Formula, Symmetry, Case, Theory, Remark, Result
SiO₂/Si₃N₄, -, O atom (bonded to 2 Si at 1.61 to 1.62 Å with an angle of 130°; 4.6 Å from the defect's centre; 1.6 Å into the amorphous SiO2 from the interface) at an O vacancy (charge 0; 0.2 Å into the amorphous SiO2 from the interface) in a stack, hybrid DFT (HSE06), one small model of the interface, net charge on O from ground-state IAO population analysis -0.91 e
amorphous InGaO_x (In/Ga = 3/1), -, "In atom (with a share of the trapped electrons; neighbours O at 2.03, 2.15, 2.21, 2.34 and 2.48 Å; nearest metal In at 2.91 Å; 2.78 Å from the defect) at interstitial H (charge -1; as a hydroxyl; nearest metals In at 2.4 Å, In at 2.6 Å, In at 2.8 Å, In at 2.8 Å and In at 3.5 Å)", r2SCAN ΔSCF, "not checked against measurements; a learned potential made the glass; it may ionize in a larger cell; metals trap two of the electrons, and in HSE06 such forms are almost never as stable as charge +1; includes a lasting rearrangement of the glass; without the cell's charged background, about 0.2 eV higher per unit of positive charge", In 3d core-level binding energy shift relative to the In average in the defect-free film -0.26 eV
the intermediate in the aqueous cleavage of the Si-Ge bond of SiH(OH)2-GeH3 (a cluster model of SiGe) by acid hydrolysis with H3O⁺, -, "3 further explicit waters, etchant at 1 mol/L, direct path with no adduct; at this point: with the bond broken and a new group on the center", B3LYP-D4/C-PCM, -, d(Si–Ge) for the bond to the leaving group 4.197 Å
SiH3(NMe2) adsorbed on bare 4H-SiC(11-20), -, "coverage 0.93 per nm², reacted: split into SiC2H8N (on C and Si) and H (on Si), 1 Si-H bond opened", rev-vdW-DF2//r2SCAN+rVV10, the same calculation in r2SCAN+rVV10 missed its lab check; other products may be lower, "reaction energy for chemisorption from the gas, with reaction at the surface (negative = exothermic) -4.18 eV"
Ni, Fm-3m, "Si on Ni's site next to a vacancy of Ni, in the lowest form on its migration path", RPBE, -, local magnetic moment on the solute atom -0.1 μ_B; change in total magnetic moment due to the defect -3.1 μ_B
amorphous oxide with a metal composition of In:Ga:Zn = 2:3:1, -, "O atom (bonded to 2 Ga and 1 Zn; 2.86 Å from the defect) at an O vacancy holding one H (charge +1; as H on metal; the missing O was bonded to 2 In and 2 Ga; nearest metals Ga at 1.9 Å, In at 2.3 Å, Ga at 2.5 Å, In at 2.8 Å and Ga at 3.6 Å)", DFT (r2SCAN), such values missed their lab check; a learned potential made the glass, electric quadrupole coupling constant C_Q of the O-17 nucleus 5.67 MHz; asymmetry parameter of the nuclear quadrupole interaction 0.35
Si–Ge bond cleavage in Si(GeH₃)(OH)₂-GeH₃ (a cluster model of SiGe) by F⁻ in aqueous solution, -, "with 1 more explicit water and 1 M etchant, adduct-forming associative path", ωB97M-V/C-PCM//B3LYP-D4, this method missed its lab check; the change with temperature is unreliable; with so few waters the barrier may be far off; ωB97M-V's barriers for Ge and SiGe are far above those from measured etch rates, per-bond log10 TST rate (rate in s⁻¹) for 1 M etchant at T = 80 °C 9.2
HfZrO4, Pc, "C on O's site next to Sr on Hf's site, polar orthorhombic phase, Hf and Zr in alternate (001) planes, charge +1, spin 1/2, on the O site with 2 Hf and 2 Zr at a mean 2.19 Å, about C1 symmetry, nucleus: C with 2 O at 1.38 to 1.39 Å, 1 Zr at 2.28 Å and 2 Hf at 2.36 to 2.75 Å, part of the defect and with the most spin", hybrid DFT (HSE06), this charge is never the stable one, principal ¹³C hyperfine coupling constant of smallest magnitude 9.69 MHz; intermediate-magnitude principal value of the ¹³C hyperfine tensor 13.2 MHz; principal ¹³C hyperfine coupling constant of largest magnitude 199 MHz; core-polarization contribution to the ¹³C isotropic hyperfine coupling constant -70.3 MHz